Task: estimate the LDA result for the (101) face of Tl2SeBr6 [No. 87] (17.7 Å thick film) (remark: doubtful: it includes the strain energy of another functional's geometry).
Answer: surface energy σ 0.1 J/m^2

Q: What does r²SCAN give for a neutral N vacancy (site 6 of 7) in YSc5InN7 [Cm] (28-atom cell)?
A: The average displacement of first-nearest-neighbor atoms away from the defect site is 0.045 Å and the largest host-atom relaxation distance is 0.132 Å.

Q: What does r²SCAN give for K2Au4AsPSe8 [P222]?
A: The volume per atom is 29 A^3/atom.

Task: estimate the HSE06 result for a substitutional W impurity at the vanadium site in AlV3Nb2 [No. 166] (1 in every 12 substituted).
Answer: substitutional energy 0.0 eV

Q: What does HSE06 give for the (10-10) surface of TiNi2Si6 [P-3m1] (6.4 Å film)?
A: The theoretical VBM–CBM gap is 0.0 eV.

Task: estimate the r²SCAN result for a neutral Ga self-interstitial in Ga2AuSe4 [No. 111] (supercell size: 28 atoms).
Answer: largest host-atom relaxation distance 6.882 Å

Q: What does PBEsol+DMFT give for Cr3HfC2N2 [No. 2]?
A: The largest long-lived d-shell local moment in the paramagnetic state is 0.485 Bohr magnetons, the maximum equal-time d-shell moment is 1.958 Bohr magnetons and the QP mass enhancement is 1.557.

Q: What does r²SCAN give for a neutral vanadium-on-Pt antisite defect (site 2 of 3) in Ni6Pt5V [No. 71] (supercell size: 36 atoms)?
A: The average displacement of first-nearest-neighbor atoms away from the defect site is -0.051 Å and the largest host-atom relaxation distance is 0.093 Å.